Crystal, Symmetry, Case, Method, Remark, Result
unsupported 4-cation-layer HfO2 (001) slab cleaved from the tetragonal P42/nmc phase, -, "both surfaces with 2 × (2 F in place of one O) per 25 Å² cell each, indexed to a 3.6 Å × 3.6 Å × 5.2 Å cell", r2SCAN+rVV10, "not checked against measurements; the film left that phase as it relaxed, and what it became depends on the search", "slab excess energy over the bulk crystal and isolated HF and H2O at 0 K, divided by the combined area of both faces -1.332 J/m^2; energy above the monoclinic bulk (space group P21/c), with HF and H2O referenced to the free molecules at 0 K -400.8 meV per cation; substitution energy per O replaced with 2 F, relative to the clean slab, with HF as reactant and H2O as by-product (negative if exothermic) -2.448 eV; magnitude of the vacuum-level offset between the two faces 0.01 eV"
Si0.5Ge0.5(100)-(2×1) with the dangling bond of every dimer atom saturated by one H, -, "Al atom (in C5H13AlO; bonded to O and 2 C, and to Ge of the surface) of reacted AlMe2(OiPr) (inserted into a surface Ge-Si bond), adsorbate coverage of 0.82 per nm²", PBEsol ΔSCF on r2SCAN+rVV10 geometries, "its lab check passed, but had no case like this; one random arrangement of the alloy; its calibration, in a metal, may not carry over; other products may be lower", "Al 2p3/2 binding energy (referenced to the vacuum level of the adsorbate-free surface, calibrated to one measured line) 77.45 eV"
CH3CH(CH3)CH(CH3)CH3* → CH3CH(CH3)C(CH3)CH3* + H* on Ru(10-15), -, -, harmonic transition-state theory on optB88-vdW//rev-vdW-DF2, the same calculation in rev-vdW-DF2 missed its lab check on barriers, "log₁₀ of the forward rate constant k_f (s⁻¹) at 200 °C 7.7; log₁₀ of the forward rate constant k_f (s⁻¹) at 300 °C 8.5; log₁₀ of the forward rate constant k_f (s⁻¹) at 400 °C 9.0; log10 of the reverse rate constant in s⁻¹ at 300 °C, per site at unit coverages 5.8; log10 of the reactive sticking coefficient at 300 °C -0.2"
H3O⁺-promoted hydrolysis of the Si–N bond of the Si3N4 model cluster Si(NHSiH3)(NH2)2-NH2 in water, -, "microsolvated by 3 extra waters, 1 mol/L etchant, associative route", ωB97M-V/C-PCM//B3LYP-D4, this method missed its lab check, Gibbs energy ΔG of the post-reactive complex relative to the reactants at infinite separation (25 °C) -120.5 kJ mol⁻¹
YRe4Si2, P42/mnm, r2SCAN-optimized geometry, LAK, -, ballistic conductance per unit area across the (001) plane 0.558 ×10¹⁵ S/m²; ballistic conductance per unit area across the (100) plane 0.349 ×10¹⁵ S/m²; ballistic conductance per unit area across the (110) plane 0.328 ×10¹⁵ S/m²; ballistic conductance per unit area across the (101) plane 0.536 ×10¹⁵ S/m²; ballistic conductance per unit area across the (111) plane 0.512 ×10¹⁵ S/m²
polar orthorhombic (Pca21) ZrO2 with Si on 6.25% of the cation sites, -, "film orientation (001), biaxial strain -3%, alloy model: one Zr30Si2O64 SQS, domain state: single, tensor axes: 1 = long axis, 3 = P direction from the fluorite reference", r2SCAN, not checked against measurements; functionals disagree widely, "d33,f along the film normal 0.96 pm/V"
amorphous Al2O3 with 7.2 OH per nm², -, "reaction O-H* + WCl5 → O-WCl4* + HCl, 1.11 nm² cell", rev-vdW-DF2//r2SCAN+rVV10, r2SCAN+rVV10 missed its lab check on barriers; a lower path may exist; one patch of a glass that a learned potential made; the slab has a lower form, apparent barrier (transition state vs. separated reactants) -1.21 eV
intermediate of the gas-phase abstraction RhCl3 + CH3 → RhCl2 + CH3Cl, -, "doublet, with both the old and the new bonds", ωB97M-V//ωB97X-D3(BJ), not checked against measurements; a ground state's spin is unsure, 298 K enthalpy referenced to the isolated reactants -209.0 kJ mol⁻¹
clean Cu(111) surface versus an a-SiO2 surface with 4.1 OH groups per nm², -, "initial uptake of tetrakis(dimethylamido)zirconium after the inhibitor acetic acid (100 Pa; a layer with a one-molecule gap in each cell wherever it stays), precursor gas at 10 Pa", transition-state theory on r2SCAN+rVV10 (no better than guessing on published processes), "this method missed its lab check on sticking probabilities; first steps on ideal surfaces, not a film's selectivity; one patch of a glass that a learned potential made; the limits are for a further step that takes 1 s or no time; the slab has a lower form; this approach missed its lab check on selectivity; uptake on Cu(111) is rough; uptake on SiO2 is rough", lower bound on the orders of magnitude by which uptake is faster on Cu(111) than on SiO2 at 150 °C -3.1; lower bound on the orders of magnitude by which uptake is faster on Cu(111) than on SiO2 at 250 °C -3.1; upper limit of log10 of the uptake rate on Cu(111) over that on SiO2 at 150 °C -0.9; upper limit of log10 of the uptake rate on Cu(111) over that on SiO2 at 250 °C -1.5
"O⁻ formation from gaseous POCl3 by electron-induced ion-pair dissociation, leaving PCl3⁺", -, -, r2SCAN-D4//ωB97X-D3(BJ), not checked against measurements, thermodynamic threshold (T = 0 K) 13.37 eV
amorphous In-Ga-Zn-O (In:Ga:Zn = 4:2:3), -, "Zn atom (bonded to 5 O; 3.11 Å from the defect) at an O vacancy (charge 0; the missing O was bonded to 3 In and 1 Zn; nearest metals In at 1.7 Å, In at 2.1 Å, Zn at 2.4 Å, In at 2.7 Å and Zn at 3.1 Å)", r2SCAN, such values missed their lab check; a learned potential made the glass; it may ionize in a larger cell, C_Q(⁶⁷Zn) -13.0 MHz; quadrupolar asymmetry parameter η_Q 0.87
amorphous In-Ga-Zn-O (In:Ga:Zn = 2:1:3), -, "O atom (bonded to 2 In, 1 Ga and 1 Zn; 3.57 Å from the defect) at an O vacancy holding one H (charge +1; as H on metal; the missing O was bonded to 2 In and 2 Zn; nearest metals In at 1.9 Å, Zn at 1.9 Å, In at 2.4 Å, Zn at 2.4 Å and Zn at 3.7 Å)", r2SCAN, "not checked against measurements; a learned potential made the glass; without the cell's charged background, about 0.2 eV higher per unit of positive charge; with the core hole its sign may differ", "initial-state oxygen 1s core-electron binding energy minus its mean value in the film without defects -0.09 eV; O 1s BE shift (initial state only, same atom, defective minus pristine) -0.13 eV"
amorphous In-Ga-Zn-O (In:Ga:Zn = 3:1:2), -, "O atom (bonded to 2 In and 2 Zn; 2.72 Å from the defect) at an O vacancy holding one H (charge -1; as H on metal; the missing O was bonded to 4 In; nearest metals In at 1.9 Å, In at 2.0 Å, In at 2.3 Å, In at 2.3 Å and Ga at 3.5 Å)", r2SCAN, "such values missed their lab check; a learned potential made the glass; metals trap two of the electrons, and in HSE06 such forms are almost never as stable as charge +1", electric quadrupole coupling constant C_Q of the O-17 nucleus -3.04 MHz; quadrupolar asymmetry parameter η_Q 0.09
bare (110) face of RuAl, -, "surface Ru atom (bonded to 2 H, 6 Al and 4 Ru; 0.1 Å above the adsorbate-free surface's top heavy atom) beside reacted CoCp2 (split into C10H8Co (on Ru) and 2 × H (on Ru)), adsorbate coverage of 1.00 per nm²", PBEsol ΔSCF on r2SCAN+rVV10 geometries, "its lab check passed, but had no case like this; other products may be lower", Ru 3d5/2 chemical shift referenced to the substrate's own Ru 3d5/2 line 0.15 eV
dissociation of adsorbed MoBr4 into adsorbed MoBr3 and Br on Br-precovered Mo(110) (5.3 Br atoms per nm²), -, simulation cell of 1.12 nm² in the surface plane, r2SCAN+rVV10//rev-vdW-DF2, "the same calculation in rev-vdW-DF2 missed its lab check on clean surfaces' barriers; it may split as it lands; the barrier may be too high, as the path starts above the reactants' lowest state; no saddle, and the path may rise further", "forward barrier on the proposed reaction coordinate, measured from the adsorbed reactant 0.71 eV"
CsCl-type YMg, -, r2SCAN-optimized geometry, HSE06, -, ballistic conductance per unit area across the (001) plane 0.595 ×10¹⁵ S/m²; ballistic conductance per unit area across the (110) plane 0.633 ×10¹⁵ S/m²; ballistic conductance per unit area across the (111) plane 0.604 ×10¹⁵ S/m²
MgAu2Ga, P63/mmc, r2SCAN-optimized geometry, HSE06 + Boltzmann transport with a constant mean free path, not checked against measurements, "Δρ_⊥/ρ_0 (orbital, averaged over three axes, Bλ = 100 T·nm) 1.8 %; Δρ_⊥/ρ_0 (orbital, averaged over three axes, Bλ = 1000 T·nm) 42 %; longitudinal orbital MR (three-axis average, field × mean free path = 100 T nm) 0.70 %; longitudinal orbital MR (three-axis average, field × mean free path = 1000 T nm) 13 %"
reaction Ti(C6H6)2(g) + 3/2 [AlCl3]2(g) + 9/2 H2(g) → Al3Ti(s) + 2 C6H6(g) + 9 HCl(g), -, -, RPBE//rev-vdW-DF2, "this method missed its lab check, putting depositions too far uphill", "electronic energy change of the reaction, ΔE 8.03 eV; Gibbs reaction energy at 200 °C, all gases at 1 bar each 5.25 eV; Gibbs reaction energy at 300 °C, all gases at 1 bar each 4.68 eV; Gibbs reaction energy at 400 °C, all gases at 1 bar each 4.11 eV"
bare Cu(111), -, "tetrakis(ethylmethylamido)hafnium adsorbed on a full inhibitor layer of butanethiol (bound by BuSH → C4H9S* + ½ H2; 6.1 per nm²), less one molecule per cell,, 1.48 nm² cell", optB88-vdW//r2SCAN+rVV10, not checked against measurements, "molecular adsorption energy, E(surface + molecule) − E(surface) − E(molecule) -0.93 eV"
w-aluminum nitride, -, "defect pair of a S substitutional on N and a missing Al atom (S_{N}–v_{Al}), charge -2, atom: S with 3 Al at 2.20 to 2.23 Å, part of the defect", r2SCAN, -, ground-state Bader charge of S -1.60 e
gaseous SiCl3(NH2), -, name: aminotrichlorosilane, ωB97M-V without VV10//ωB97X-D3(BJ), -, total dipole moment 2.32 D
aqueous cleavage of the Si-H bond of Si(OSiH3)3-H (a cluster model of silicon's native oxide) by F⁻, -, "microsolvated by 3 extra waters, 1 mol/L etchant, associative route", DLPNO-CCSD(T)/CBS//B3LYP-D4 plus ωB97M-V/SMD solvation, "this method missed its lab check; in ωB97M-V/SMD it lies below a neighboring minimum, so is no barrier from that side", "relative Gibbs energy of TS1 (Si-F formation, 25 °C, separated reactants taken as zero) 45.2 kJ mol⁻¹"
Zr-for-Al substitution at the (11-20) 180° domain wall of wurtzite-structure AlN, -, "(11-20) armchair IDB, defect in the +1 charge state, 107 Å² of wall per defect, wall constrained to stay flat while moving", PBEsol on r2SCAN+rVV10 geometries, not checked against measurements, energy barrier for moving the defect-free domain wall over the same wall area 1.873 eV
"He–Hf pair (neutral atoms, isolated)", -, "screened-to-unscreened ratio of the internuclear potential, for the lowest state found", scalar-relativistic r2SCAN, not checked against measurements, screening function φ(0.1 Å) 0.432; screening function φ(0.125 Å) 0.370; screening function φ(0.15 Å) 0.318; screening function φ(0.2 Å) 0.236; screening function φ(0.25 Å) 0.178; screening function φ(0.3 Å) 0.139
gaseous LaCl3(OH2), -, name: aquatrichlorolanthanum, ωB97M-V//ωB97X-D3(BJ), -, energy of the relaxed cation relative to the cation at the neutral geometry -1.21 eV; E(anion//anion) − E(anion//neutral) -0.41 eV
gas-phase reaction Ta(NEt)(OMe)3 → Ta(NEt)(OMe)2 + OMe, -, -, ωB97M(2)//PBE0-D3(BJ), not checked against measurements, bond dissociation energy at 298 K (as an enthalpy) 471.3 kJ mol⁻¹
reaction Ta((CH3)3CN)(N(CH3)2)2(NH2)* → Ta((CH3)3CN)(N(CH3)2)2(NH)* + H* on N-terminated ε-TaN(10-11), -, -, optB88-vdW//rev-vdW-DF2, this method puts whole depositions too far uphill, reaction energy with each species adsorbed separately -1.14 eV
added Bi atom in a-Al2O3, -, "charge state q = +2, electron chemical potential at midgap, average over the cells' most stable sites", DD-PBE0 on r2SCAN geometries, not checked against measurements; a learned potential made the glass, solution energy (atomic Bi reference) 0.32 eV
Rh(111) with adsorbed N(CH3)2, -, -, RPBE//rev-vdW-DF2, the same calculation in rev-vdW-DF2 missed its lab check, "formation energy relative to CH4(g), NH3(g) and H2(g) 2.51 eV"
C, Fd-3m, "O on C's site next to O on C's site, in its lowest form at each charge", HSE06, the spin is unsure, "thermodynamic transition level ε(+1/0) relative to the valence band maximum at a hydrostatic volumetric strain of -1.5% 2.282 eV; thermodynamic transition level ε(+1/0) relative to the valence band maximum at a hydrostatic volumetric strain of +1.5% 2.126 eV; defect level (+1/0) above E_v with -2% biaxial strain in the (001) plane, in the energetically preferred orientation 1.980 eV; defect level (+1/0) above E_v with +2% biaxial strain in the (001) plane, in the energetically preferred orientation 1.640 eV; thermodynamic transition level (+1/0) relative to the valence band maximum, uniaxial stress along [110] giving -1% strain, energetically preferred orientation 2.107 eV; thermodynamic transition level (+1/0) relative to the valence band maximum, uniaxial stress along [110] giving +1% strain, energetically preferred orientation 2.029 eV"
(101)-oriented α-cristobalite SiO2 with 4.9 single surface silanol groups per square nanometer, -, "etch step (*O)2ZrF2 + HF(g) + H2O(g) → (*O)ZrF3···*OH + H2O(g) (HF adding across the Zr-O back bond, with H2O as the proton's relay; once the site has reacted with 1 HF; Zr in place of the reacting Si atom; the site also has a dative bond to *OH), periodic slab with a lateral area of 1.63 nm²", r2SCAN+rVV10, -, "position of the slab's highest occupied electronic level after the step and loss of any gaseous product (vacuum level set to zero) -8.45 eV; lowest unoccupied orbital energy ε_LUMO of the slab relative to E_vac (post-step, any volatile product removed) -2.15 eV; outward surface dipole change per cell from before to after the step, with any gas-phase product removed -0.08 e Å"
YAl3N4, Cm, "interstitial Co (Co_{i}), ordered alloy, chemical potentials referenced to the elemental phases", HSE06, a lower state may be missing; a hybrid suits this metal reservoir poorly; not checked against measurements, defect formation energy E^f for a mid-gap Fermi level 1.38 eV; favored charge state for the Fermi level at the gap center 1 e; defect formation energy at the valence band maximum (q = +3) -2.45 eV; defect formation energy at the valence band maximum (q = +2) -1.67 eV; defect formation energy at the valence band maximum (q = +1) -0.49 eV; defect formation energy at the valence band maximum (q = 0) 2.30 eV